DFT results

Al diffusion along the coincidence interface of Ir(111) with Ti-terminated TiN(111), matched at 16:13 surface cells, rotated by 13.9°, TiN strained by 0.8% and 0.8%; DFT (PBEsol) (remark: the same calculation in r2SCAN missed its lab check; an idealized interface; metastable, as the host can rebuild around the defect); vacancy-mediated migration barrier of substitutional Al on Ir sites along [-101], as an Al–vacancy pair: 2.69 eV; vacancy-mediated migration barrier of substitutional Al on Ir sites along [1-21], as an Al–vacancy pair: 2.69 eV